First-principles data

Crystal, Symmetry, Functional, Formation energy from the elements [eV/atom]
hexagonal CuYbGe, "P63/mmc, No. 194", BEEF-vdW, -0.5